| Compound | Space group | System | Functional | Remark | Result |
|---|---|---|---|---|---|
| VFeP | F4̄3m | - | AM05 | doubtful: the gap is so narrow that the bands may be inverted | m_h* (harmonic average over directions) 0.988 mₑ |
| Ta₃NbO₁₀ | Pm | - | LDA | - | m_h* (harmonic average over directions) 1.986 mₑ |
| BaAl₂HfO₆ | I4̄2m | - | PBEsol | - | m_h* (harmonic average over directions) 0.959 mₑ |
| LuCuAsI | P3m1 | - | PBEsol | - | m_h* (harmonic average over directions) 0.730 mₑ |
| Sn₂S₃Se | Imm2 | - | PBEsol | doubtful | m_h* (harmonic average over directions) 0.529 mₑ |
| GaB₂As₃ | Imm2 | +0.5% biaxial strain in the (001) plane | PW91 | - | m_h* (harmonic average over directions) 0.199 mₑ |
| SiGe₅N₈ | Pm | +2.4% biaxial strain in the (001) plane | TPSS | - | m_h* (harmonic average over directions) 1.411 mₑ |
| PbTeO₃ | P2₁/m | +2% uniaxial strain along [010], other dimensions held | r²SCAN | - | m_h* (harmonic average over directions) 1.928 mₑ; strain energy 1.646 meV per atom; uniaxial stress (tension positive) 1.801 GPa |
| ScInAlN₃ | P3m1 | +5.4% shear strain between [1-100] and [0001] | PBE | - | m_h* (harmonic average over directions) 0.578 mₑ; strain energy 11.04 meV per atom; τ 5.965 GPa |
| Ge₂Sc₂Te₅ | P3̄m1 | +3% uniaxial strain along [1-100] | LDA | - | m_h* (harmonic average over directions) 0.631 mₑ; strain energy 5.629 meV per atom; uniaxial stress (tension positive) 2.201 GPa |
| Sc4In3N7 | R-3m | R-3m order with 43% unlike pairs | PBE | - | m_h* (harmonic average over directions) 0.426 mₑ; ΔE vs. R3m order 10.63 meV per atom |
| PbCd₄Se₅ | C2/m | - | r²SCAN | - | m_h* (harmonic average over directions) 0.409 mₑ |
| ScGe2SbSe5 | P3m1 | - | rev-vdW-DF2 | - | m_h* (harmonic average over directions) 0.805 mₑ |
| AlBP₂ | P3m1 | +2% biaxial strain in the (0001) plane | LDA | - | m_h* (harmonic average over directions) 0.416 mₑ |
| tetragonal WO₃ | P4/nmm | +1.5% uniaxial strain along [001] | r2SCAN+rVV10 | doubtful | m_h* (harmonic average over directions) 1.642 mₑ |
| SrFCl | P4/nmm | on the lattice of BaFCl | GLLB-SC | doubtful | m_h* (harmonic average over directions) 2.925 mₑ |